PbAl<sub>2</sub>O<sub>7</sub>B<sub>2</sub> (space group R32), shells: O 2p
functional: PBEsol-1/2 on O 2p
bandgap from PBEsol-1/2 applied to the O-2p orbital: 6.55 eV